Crystal  System  Theory  Remark  Result
nitrogen substituting for oxygen in amorphous InGaZnO4  at an O site originally bonded to Ga at 1.88 Å, Ga at 1.96 Å, Zn at 2.08 Å, In at 2.28 Å, Fermi level at the conduction band minimum, against ½N2 and ½O2  HSE06  a learned potential made the glass; not checked against measurements, and a related check on crystals missed; a single hole may be bound too weakly; one site in one model  formation energy of the defect in the 0 charge state 4.87 eV
adsorbed B2 on Si-terminated CoSi2(111)  -  optB88-vdW//rev-vdW-DF2  the same calculation in rev-vdW-DF2 missed its lab check  formation energy w.r.t. BH3(g) + H2(g) -0.85 eV
substitutional fluorine impurity (F_O) in amorphous In-Ga-Zn-O of composition In:Ga:Zn = 1:1:2  mean over sites, Fermi level at the conduction band minimum, against ½F2 and ½O2  HISS  a learned potential made the glass; not checked against measurements; some of its traps are shallow in r2SCAN, and may ionise in a larger cell  formation energy of the defect in the -1 charge state 0.37 eV
extra O atom at an interstitial site near the SiO2/Si3N4 interface  3.2 Å into the amorphous Si3N4 from interface 1, bonded to 2 Si at charge 0, bonded to 2 Si at charge -2, Fermi level at the VBM of amorphous Si3N4, against O2 molecules  r²SCAN  one site in one model; probably a metastable form; not converged with the cell's size; not checked against measurements  formation energy, charge state -2 -0.15 eV
an interstitial O2 molecule in amorphous In-Ga-Zn oxide (In:Ga:Zn = 1:2:1)  at a site beside a void where it rests at charge 0 as a triplet O2 molecule, with O bonded to Zn at 2.37 Å, and O bonded to no metal, Fermi level at the conduction band minimum, against O2 gas  HSE06  a learned potential made the glass; not checked against measurements, and a related check on crystals missed; without dispersion; one site in one model; includes a lasting rearrangement of the glass  formation energy of the defect in the 0 charge state 1.24 eV; formation energy of the defect in the -1 charge state 0.42 eV; formation energy of the defect in the -2 charge state -0.26 eV
adsorbed CH3CH2CH2C on Al-terminated RuAl(100)  -  RPBE//rev-vdW-DF2  the same calculation in rev-vdW-DF2 missed its lab check  formation energy w.r.t. CH4(g) + H2(g) 4.90 eV
atomic H coadsorbed with 6.0 preadsorbed N atoms per nm² on Rh(111)  1.01 nm² cell  rev-vdW-DF2  this method missed its lab check on clean surfaces; the layer rearranges into a lower form than its reference  formation energy E_f with respect to gaseous H2 -0.33 eV; adsorption energy difference from the bare surface (positive if weaker) 0.19 eV
cyclic adsorbate cyclo[C(CCH2)CHCH(O)CHCH] on a Ru(10-11) slab  -  RPBE//rev-vdW-DF2  the same calculation in rev-vdW-DF2 missed its lab check  E_form (ref. CH4(g), H2O(g), H2(g)) 8.81 eV
interstitial H atom in the vicinity of the a-Al2O3/a-In3GaZn2O8 interface  3.2 Å into the amorphous Al2O3 from interface 1, bonded to 1 O at charge +1, bonded to 2 Al + 1 Zn at charge -1, Fermi level at the VBM of amorphous In3GaZn2O8, against H2 molecules  HSE06  one site in one model; not checked against measurements  formation energy, charge state +1 -2.91 eV; formation energy, charge state 0 2.58 eV
F interstitial defect in amorphous Ga2O3  at a site where it rests at charge -1 as a fluoride ion, with F bonded to Ga at 2.00 Å, Ga at 2.14 Å, Fermi level at the conduction band minimum, against ½F2  HSE06  a learned potential made the glass; not checked against measurements; one site in one model  formation energy of the defect in the -1 charge state -4.00 eV
near-interface V_N, Si3N4 on the polar faces of Al0.25Ga0.75N  4.0 Å into the amorphous Si3N4 from interface 2, the N face, (000-1), of Al0.25Ga0.75N against Si3N4, at a site bonded to 3 Si, Fermi level at the VBM of Al0.25Ga0.75N, against N2 molecules  r²SCAN  one site in one model; the defect moves or rebonds away from this site; not checked against measurements  formation energy, charge state -1 5.10 eV
Al(CH3)2 on W(110)  -  r2SCAN+rVV10//rev-vdW-DF2  the same calculation in rev-vdW-DF2 missed its lab check; some starts fell apart, so it may be short-lived  formation energy (reference species: Al(s), CH4(g), H2(g)) -0.40 eV
CH2C(CH2)NH2 adsorbed on δ-Ni2Si(100) (b < a < c setting) with Ni termination  -  RPBE//rev-vdW-DF2  the same calculation in rev-vdW-DF2 missed its lab check  E_form (ref. CH4(g), NH3(g), H2(g)) 3.34 eV
CHNHC adsorbed on Ir(111)  -  optB88-vdW//rev-vdW-DF2  the same calculation in rev-vdW-DF2 missed its lab check  E_form (ref. CH4(g), NH3(g), H2(g)) 2.75 eV
interstitial fluorine in amorphous gallium zinc oxide (Ga:Zn = 1:2)  at a site where it rests at charge -1 as a fluoride ion, with F bonded to Ga at 2.01 Å, Ga at 2.11 Å, Zn at 2.28 Å, Fermi level at the conduction band minimum, against ½F2  HISS  a learned potential made the glass; not checked against measurements; one site in one model  formation energy of the defect in the -1 charge state -3.34 eV
cyclo[CH2CH2CH2CH2CH]/Al3Ti(110) adsorption system (Al-terminated surface)  -  RPBE//rev-vdW-DF2  the same calculation in rev-vdW-DF2 missed its lab check  formation energy w.r.t. CH4(g) + H2(g) 5.12 eV
F dopant at the O site of amorphous In-Ga-O with cation ratio In:Ga = 1:1  at an O site originally bonded to Ga at 1.84 Å, Ga at 1.86 Å, In at 2.08 Å, Fermi level at the conduction band minimum, against ½F2 and ½O2  r²SCAN  a learned potential made the glass; not checked against measurements; one site in one model  formation energy of the defect in the +1 charge state -1.01 eV
one added water molecule (whole or as two hydroxyls) in amorphous In-Ga oxide (In:Ga = 1:2)  at a site beside a void where it rests at charge 0 as two hydroxyls, with O bonded to In at 2.20 Å, In at 2.42 Å, In at 2.51 Å, and O bonded to Ga at 1.94 Å, Ga at 2.00 Å, Fermi level at the conduction band minimum, against water vapour  HISS  a learned potential made the glass; not checked against measurements, and a related check on crystals missed; without dispersion; one site in one model  formation energy of the defect in the 0 charge state -0.09 eV
CH3CH(CH3)NCH adsorbed on the Ni/Si-terminated NiSi(111) surface  -  r2SCAN+rVV10//rev-vdW-DF2  the same calculation in rev-vdW-DF2 missed its lab check  E_form (ref. CH4(g), NH3(g), H2(g)) 2.66 eV
one added water molecule (whole or as two hydroxyls) in amorphous Ga-Zn oxide (Ga:Zn = 1:1)  at a site beside a void where it rests at charge 0 as two hydroxyls, with O bonded to Ga at 1.88 Å, Ga at 1.98 Å, and O bonded to Ga at 2.00 Å, Ga at 2.14 Å, Ga at 2.20 Å, Fermi level at the conduction band minimum, against water vapour  HSE06 (relaxed in HSE06)  a learned potential made the glass; not checked against measurements, and a related check on crystals missed; without dispersion; one site in one model  formation energy of the defect in the 0 charge state -0.27 eV
NH2(ads) on the mixed Mo–Si termination of tetragonal MoSi2(110)  -  r2SCAN+rVV10//rev-vdW-DF2  the same calculation in rev-vdW-DF2 missed its lab check  formation energy w.r.t. NH3(g) + H2(g) -0.91 eV
Co(NO)/CoSi(100) adsorption system (Co/Si-terminated, precovered with 15.4 Si atoms nm⁻²)  1.17 nm² cell  optB88-vdW//rev-vdW-DF2  the same calculation in rev-vdW-DF2 missed its lab check on clean surfaces; the surface itself rearranges  formation energy (reference phases: Co(s), NH3(g), H2O(g), H2(g)) 1.04 eV; adsorption energy difference from the bare surface (positive if weaker) -1.11 eV
substitutional nitrogen impurity (N_O) in amorphous In-Ga-Zn-O of composition In:Ga:Zn = 5:1:6  at an O site originally bonded to In at 2.03 Å, Zn at 2.05 Å, In at 2.09 Å, Zn at 2.44 Å, Fermi level at the conduction band minimum, against ½N2 and ½O2  DD-PBE0  a learned potential made the glass; not checked against measurements, and a related check on crystals missed; a single hole may be bound too weakly; one site in one model  formation energy of the defect in the 0 charge state 4.90 eV
Ti(N(CH3)2)2Cp adsorbed on Al-terminated γ-TiAl(110)  -  RPBE//rev-vdW-DF2  the same calculation in rev-vdW-DF2 missed its lab check  formation energy (reference phases: Ti(s), CH4(g), NH3(g), H2(g)) 9.35 eV
adsorbed CH2C(CH2)NH on Si-terminated NiSi2(111)  -  rev-vdW-DF2  this method missed its lab check  E_form (ref. CH4(g), NH3(g), H2(g)) 2.12 eV
MoO(C2H5)Cl2 adsorbed on Mo(110)  -  r2SCAN+rVV10//rev-vdW-DF2  the same calculation in rev-vdW-DF2 missed its lab check  formation energy (reference states: Mo(s), CH4(g), HCl(g), H2O(g), H2(g)) -3.65 eV
Ti(cyclo[CCHCHCHCHCH]) adsorbed on N/Ti-terminated TiN(100)  -  r2SCAN+rVV10//rev-vdW-DF2  the same calculation in rev-vdW-DF2 missed its lab check  formation energy (reference species: Ti(s), CH4(g), H2(g)) 7.73 eV
interstitial F in amorphous In-Ga oxide (In:Ga = 1:5)  at a site where it rests at charge -1 as a fluoride ion, with F bonded to Ga at 1.87 Å, Ga at 2.16 Å, Fermi level at the conduction band minimum, against ½F2  HISS  a learned potential made the glass; not checked against measurements; one site in one model  formation energy of the defect in the -1 charge state -3.78 eV
an interstitial O2 molecule in amorphous In-Zn oxide (In:Zn = 1:1)  at a site beside a void where it rests at charge 0 as a triplet O2 molecule, with O bonded to Zn at 2.39 Å, and O bonded to Zn at 2.46 Å, Fermi level at the conduction band minimum, against O2 gas  HSE06 (relaxed in HSE06)  a learned potential made the glass; not checked against measurements, and a related check on crystals missed; without dispersion; one site in one model; includes a lasting rearrangement of the glass  formation energy of the defect in the -2 charge state 0.43 eV
Si(CH3)(CHCH2) on Cu(111)  -  optB88-vdW//rev-vdW-DF2  the same calculation in rev-vdW-DF2 missed its lab check  E_form (ref. CH4(g), SiH4(g), H2(g)) 2.23 eV
adsorbed OH on Si-terminated Mo5Si3(110)  -  optB88-vdW//rev-vdW-DF2  the same calculation in rev-vdW-DF2 missed its lab check  formation energy w.r.t. H2O(g) + H2(g) -1.07 eV
amorphous In-Ga-O (In:Ga = 3:1) containing one interstitial O2 molecule  at a site beside a void where it rests at charge 0 as a triplet O2 molecule, with O bonded to no metal, and O bonded to no metal, Fermi level at the conduction band minimum, against O2 gas  HSE06 (relaxed in HSE06)  a learned potential made the glass; not checked against measurements, and a related check on crystals missed; without dispersion; one site in one model  formation energy of the defect in the -1 charge state 0.99 eV; formation energy of the defect in the -2 charge state 0.65 eV